Q: What does SCAN0 give for Li2TlAsSeS3 (Cm)?
A: The alloy formation enthalpy from the I-42m parent compounds Li2TlAsS4 and Li2TlAsSe4 is 1.765 meV atom⁻¹.